Calculations on trigonal CsLiZn2P2 (P-3m1) with HSEsol yield a calculated band gap of 1.7 eV.

Calculations on ZrIrIn5 (P4/mmm) with HSE03 yield a calculated band gap of 0.0 eV.